Al4Sb3As in P-43m, B on Al's site, an ordered alloy, in the growth that favours it most, with chemical potentials relative to the elements of -0.12 eV for B and -0.48 eV for Al by r²SCAN+rVV10 with HSE06 band edges (remark: not checked against measurements) -> formation energy (charge 0, Fermi level at VBM) 1.75 eV, formation energy (EF = Eg/2) 1.75 eV
c-indium(III) oxide, Mo–Mg complex (Mo(In)–Mg(In)), lowest-energy structure taken separately for each charge by HSE06 hybrid DFT (remark: the supercell may bias an open shell's anisotropy; not checked against measurements) -> lower bound over defect orientations of the formation energy change per unit tensile biaxial strain in the (001) plane, charge +1, Fermi level at VBM 60 meV/%, largest (most positive) strain derivative of the formation energy among defect orientations, (001) biaxial tension, charge state +1, Fermi level at the valence band maximum 103 meV/%, strain sensitivity of the defect formation energy under [110] uniaxial tensile stress, signed minimum over orientations (q = +1, Fermi level at VBM) 8 meV/%, maximum strain derivative of the defect formation energy over orientations, uniaxial tension along [110], charge state +1, Fermi level at the VBM 38 meV/%
CHCCHCC(ads) on (Al,Co)-terminated CoAl(110) with AlCl(ads) already present at 5.5 nm⁻², in-plane cell area 0.91 nm² by r²SCAN+rVV10//rev-vdW-DF2 (remark: the same calculation in rev-vdW-DF2 missed its lab check on clean surfaces; the energy of spin polarization is rev-vdW-DF2's; an adsorbed state may be short-lived; the slab's lower magnetic state isn't used) -> formation energy ΔEf with respect to gaseous CH4 and H2 8.21 eV, change in adsorption energy relative to the clean surface (positive = weaker binding) 1.77 eV
gas-phase dissociative ionization e⁻ + LaCp2(SiH3) → LaCp(SiH3) + Cp⁺ + 2 e⁻ by r²SCAN-D4//ωB97X-D3(BJ) (remark: not checked against measurements) -> 0 K thermochemical threshold energy 12.37 eV
hydroxylated monoclinic HfO2 (001) facet with 7.6 μ-OH groups per nm², N atom (in C2H6HfN; bonded to 2 C and Hf) of the adsorbed product of the step O-H* + (O)2Hf(NMe2)2* → (O)3Hf(NMe2)* + HNMe2 (earlier: Hf(NMe2)4 binds at O-H and loses NMe2 as HNMe2, then the grafted group loses NMe2 as HNMe2 to another O-H), adsorbed at a surface density of 0.95 × 10¹⁴ per cm² by r²SCAN+rVV10 (remark: the product may have lower forms) -> length of the N–C bond 1.45 Å, length of the N–Hf bond 2.03 Å, Δz above the uppermost heavy atom of the adsorbate-free surface 2.8 Å
a-SiO2 with OH:Si = 1:6 (Si36O75H6 cell), one Cl2 molecule, energetically preferred site in one glass model, centered 2.83 Å from the nearest atom of the unperturbed network, closest approach Cl–O at 2.58 Å by PBE0-D3(BJ) on r²SCAN+rVV10 geometries (remark: not checked against measurements; the glass is a bond-switching model) -> solution energy (relative to the free gas, negative if bound) -0.32 eV
a single Os adatom on Zn(0001) by transition-state theory on r²SCAN+rVV10 (remark: this method missed its lab check on barriers; the adatom is partly embedded, or the surface buckles under it; the prefactor is assumed, and may be tenfold off) -> single-path hopping rate in the most favourable direction at 25 °C 9.2e-07 s⁻¹, single-path hopping rate in the most favourable direction at 100 °C 0.0070 s⁻¹, single-path hopping rate in the most favourable direction at 250 °C 200 s⁻¹, single-path hopping rate in the most favourable direction at 400 °C 64000 s⁻¹
gaseous SiH(SH), name: hydrido(sulfanyl)silicon by binary-encounter-Bethe (BEB) theory on Hartree-Fock orbitals with an ωB97M-V threshold (remark: this method missed its lab check) -> maximum of the total ionization cross section σ_ion(E) for electron collisions 8.17 Å²
the reaction CH3CH2OH* → CH2CH2OH* + H* on Ir(111) precovered with 2.9 CH2CHCH2 per nm², 1.03 nm² cell by rev-vdW-DF2 (remark: this method missed its lab check on clean surfaces' barriers; it binds differently on the clean surface) -> transition-state destabilization relative to the clean surface, both energies referenced to the gas (positive = less stable) 0.43 eV
gaseous TiPhCl3, name: trichloro(phenyl)titanium by G0W0@ωB97X-D3(BJ)//ωB97X-D3(BJ) (remark: not checked against measurements) -> electron binding energy of occupied level 19, numbered downward from the highest with degenerate levels taken together 26.7 eV
decomposition of adsorbed CHNC(CH3)NC to adsorbed CH3C(N)NC and adsorbed CH on Al/Ru-terminated RuAl(110) by rev-vdW-DF2 -> nitrogen-carbon distance in the activated complex (bond being broken) 2.00 Å, magnitude of the TS imaginary frequency with the slab atoms held fixed 402 1/cm, q_ads(TS), net Bader charge -1.86 e, zero-point energy correction to the forward activation energy -0.08 eV
amorphous In-Ga-Zn oxide (In:Ga:Zn = 1:1:2), In atom (bonded to 5 O; 2.96 Å from the defect) at an O vacancy with one H 3.1 Å away (charge -1; as H on metal; the missing O was bonded to 2 Ga and 1 Zn; the metals nearest to the vacant site are In at 1.8 Å, Zn at 2.1 Å, Ga at 2.7 Å, In at 3.0 Å and Ga at 3.1 Å) by r2SCAN meta-GGA (remark: such values missed their lab check, which had only other elements; a learned potential made the glass; it may ionize in a larger cell; metals trap two of the electrons, and in HSE06 such forms are almost never as stable as charge +1; the sign means little, as η is near 1) -> C_Q (e²qQ/h) of ¹¹⁵In -234 MHz, η (EFG) 0.91
HfF4 (100), ligand transfer F* + AlCl(CH3)2 → CH3* + AlFCl(CH3), which hands CH3 to a top Hf atom (originally bonded to 6 F; already with 2 CH3 in place of as many F), surface area of 1.52 nm² per cell by ωB97M-V//r²SCAN+rVV10 (remark: r2SCAN+rVV10 missed its lab check on barriers; a lower path may exist; the barrier may be largely the molecule's release from another site) -> intrinsic barrier from the adsorbed state 2.13 eV, relative energy of the transition state, with the separated reactants as zero 0.53 eV
SiI2CH3 adsorbed on the (010) surface of ScSi with mixed Sc/Si termination (lattice parameters c < a < b) by RPBE//rev-vdW-DF2 (remark: the same calculation in rev-vdW-DF2 missed its lab check; some starts fell apart, so it may be short-lived) -> formation energy ΔEf with respect to gaseous CH4, SiH4, HI and H2 -2.40 eV
vanadium trialuminide in I4/mmm, #139, D0₂₂, ideal shear in the (010)[100] system, relaxed (other stresses zero) by r2SCAN meta-GGA -> true (Cauchy) shear stress when sheared by 21% 24.3 GPa, true (Cauchy) shear stress when sheared by 24.5% 25.1 GPa, true (Cauchy) shear stress when sheared by 28% 24.9 GPa, true (Cauchy) shear stress when sheared by 31.5% 23.2 GPa
breaking of the Si-P bond of SiF3-PH2 by H2O in water, with SiF3-PH2 as a cluster model of P-doped silicon, pure water, 3 explicit water molecules added, via the associative pathway by DLPNO-CCSD(T)/CBS//B3LYP-D4 plus ωB97M-V/SMD solvation (remark: this method missed its lab check; no saddle was found, so a constrained structure stands in for it) -> relative Gibbs energy of TS1 (Si-O formation, 25 °C, separated reactants taken as zero) 27.5 kJ mol⁻¹, ΔG(TS4) vs. separated reactants (Si-O formation, 25 °C) 17.6 kJ mol⁻¹
β-Si3N4(0001) slab terminated by 6.0 NH2 and 6.0 NH per square nanometer of surface, C atom (in C4H13N2Si; bonded to 3 H and C; one of 3 alike) of the adsorbed product of the step N-SiH2(NHtBu)* + NH2 → N-SiH(NH2)(NHtBu)* + H (earlier: SiH2(NHtBu)2 binds at N-H and loses NHtBu as tBuNH2), adsorbed at a surface density of 0.67 × 10¹⁴ per cm² by r²SCAN ΔSCF on r²SCAN+rVV10 geometries (remark: not checked against measurements; the product may have lower forms) -> core-level C 1s binding-energy shift (relative to C bonded to 3 H and C in gaseous SiH2(NHtBu)2) -1.06 eV, initial-state part of the C 1s shift (relative to C bonded to 3 H and C in gaseous SiH2(NHtBu)2) -0.35 eV, final-state (screening) part of the C 1s shift (relative to C bonded to 3 H and C in gaseous SiH2(NHtBu)2) -0.71 eV
ordered In0.5Al0.5P in P-4m2, #115, Al-site Hf (Hf(Al)) by r2SCAN meta-GGA -> no. of unpaired electrons for defect charge +1 0.0, no. of unpaired electrons for defect charge 0 1
wurtzite AlN in P63mc, Pt on Al's site, net spin 2 μB at charge +1 and 3 μB at charge 0 by r2SCAN meta-GGA (remark: such values missed their lab check) -> free-to-bound emission linewidth at 0 K (electron capture in charge state +1) 0.46 eV, luminescence band width at 0 K for capture of a hole by the defect with charge 0 0.41 eV
Ti2AlC in P63/mmc, Be migration by the vacancy mechanism, on Al's site, paired with a vacancy of Al by PBEsol on r²SCAN geometries (remark: not checked against measurements; activation energies built on it missed their lab check) -> activation energy for migration within the (001) plane 0.89 eV, E_saddle,max (solute hops) − E_min (solute–vacancy pair) 0.60 eV
quartz-type germania, Ge-site Al (Al(Ge)), charge +1, spin 1, about C2 symmetry, nucleus: O with 1 Al at 1.68 Å and 1 Ge at 1.72 Å, 2.72 Å from the atom with the most spin, mean of 2 alike by HSE06 hybrid DFT -> ¹⁷O HFC principal value Aii (lowest in magnitude) 2.22 MHz, ¹⁷O A-tensor eigenvalue of intermediate magnitude -2.77 MHz, largest-magnitude principal value of the ¹⁷O hyperfine tensor -11.8 MHz, core contribution to the ¹⁷O Fermi contact term 5.33 MHz
InGaZnO4 in P2/m, W on In's site next to a vacancy of Ga, with its cations ordered, on the In site with 6 O neighbours at a mean 2.19 Å, net spin 1 μB at charge +1 and 0 μB at charge 0, in a metastable form at charge +1 by r2SCAN meta-GGA (remark: the same atoms are lower as another defect; such barriers missed their lab check, and real ones can be far lower) -> classical barrier to electron trapping by the defect in charge state +1, from configuration-coordinate curves 0.48 eV, activation barrier for capture of an electron at charge +1, Marcus model 0.59 eV, classical barrier to hole trapping by the defect in charge state 0, from configuration-coordinate curves 0.02 eV, ΔEb for h⁺ capture (Marcus), initial charge state 0 0.02 eV
2H-WSe2 (P63/mmc) with S on 2.08% of the Se sites (6.7×10²⁰ cm⁻³), bulk layered crystal, periodic array of neutral dopants, at the undoped r2SCAN+rVV10 lattice, no spin-orbit coupling by r²SCAN on r²SCAN+rVV10 geometries (remark: not checked against measurements) -> free carriers per dopant in the host bands 0.00
gaseous GeMeBr, name: bromo(methyl)germanium by binary-encounter-Bethe (BEB) theory on G0W0 levels//ωB97X-D3(BJ) (remark: not checked against measurements) -> electron energy at the peak of the ionisation cross section 59 eV
amorphous Ga-Zn-O with Ga:Zn = 2:1, O atom (bonded to 1 Ga and 2 Zn; 2.94 Å from the defect) at an O vacancy (charge +2; the missing O was bonded to 2 Ga and 1 Zn; nearest metals Ga at 1.9 Å, Ga at 2.2 Å, Zn at 2.5 Å, Ga at 3.4 Å and Ga at 3.5 Å) by r2SCAN meta-GGA (remark: not checked against measurements; a learned potential made the glass; without the cell's charged background, about 0.2 eV higher per unit of positive charge; with the core hole its sign may differ) -> initial-state O 1s core-level shift (CLS) from the mean O binding energy in the defect-free film -0.34 eV, initial-state O 1s core-level binding energy shift relative to the same atom in the defect-free structure -0.10 eV
trimolybdenum silicide in Pm-3n, #223, Ar bound to the Si vacancy, 12 Mo neighboring Ar, counting the cost of forming the Si vacancy, chemical potentials from gas-phase Ar and elemental Si by r²SCAN+rVV10 on rescaled r²SCAN geometries (remark: not checked against measurements) -> energy of solution ΔE_sol (ZPE not included) 10.73 eV, heat of solution with the ZPE correction calculated in r2SCAN 10.75 eV
gaseous ZrF4(PH3), name: tetrafluoro(phosphine)zirconium by G0W0@ωB97X-D3(BJ)//ωB97X-D3(BJ) (remark: not checked against measurements) -> electron binding energy of occupied level 7, numbered downward from the highest with degenerate levels taken together 15.8 eV, electron binding energy of occupied level 8, numbered downward from the highest with degenerate levels taken together 22.4 eV, electron binding energy of occupied level 9, numbered downward from the highest with degenerate levels taken together 34.9 eV, electron binding energy of occupied level 10, numbered downward from the highest with degenerate levels taken together 35.9 eV, electron binding energy of occupied level 11, numbered downward from the highest with degenerate levels taken together 40.0 eV
MgO in Fm-3m, N on O's site next to Ti on Mg's site, charge 0, spin 1/2, about C4v symmetry, nucleus: Ti with 1 N at 1.89 Å and 5 O at 2.13 to 2.20 Å, part of the defect and with the most spin by PBEsol on HSE06 geometries -> site spin magnetisation (Voronoi-cell integration) 0.860 electrons
rutile SnO2 in P42/mnm, Al on Sn's site next to Sb on Sn's site, charge +1, spin 1/2, about C1 symmetry, nucleus: Sn with 6 O at 2.06 to 2.11 Å, 3.67 Å from the atom with the most spin by r²SCAN on HSE06 geometries (remark: the isotropic part lacks core polarization) -> ¹¹⁹Sn isotropic hyperfine parameter 34.1 MHz, axial component b of the tin-119 hyperfine tensor (A∥ = A_iso + 2b) -0.45 MHz
amorphous indium gallium zinc oxide with an atomic ratio of In:Ga:Zn = 10:1:1, O atom (bonded to 3 In at 2.04 to 2.11 Å), quenched structure 5, no defects by r2SCAN meta-GGA (remark: such values missed their lab check; a learned potential made the glass) -> oxygen-17 quadrupolar coupling C_Q -3.65 MHz, η (EFG) 0.81
clean GaAs(110) slab, P atom (bonded to 3 H, and to Ga of the surface) of intact adsorbed PH3, adsorbed at a surface density of 0.74 × 10¹⁴ per cm² by PBEsol ΔSCF on r²SCAN+rVV10 geometries (remark: not checked against measurements) -> EB(P 2p3/2) − EB(P 2p3/2 of P bonded to 3 H in gas-phase PH3) -0.78 eV
reaction Pt(CH3)(cod)* → Pt(cod)* + CH3* on Pt(111), cod: 1,5-cyclooctadiene by harmonic transition-state theory on RPBE//rev-vdW-DF2 -> 200 °C forward rate constant, log10(k/s⁻¹) 10.1, 300 °C forward rate constant, log10(k/s⁻¹) 10.7, 400 °C forward rate constant, log10(k/s⁻¹) 11.1, log10 kb (s⁻¹ per site, unit coverages) at 300 °C -2.2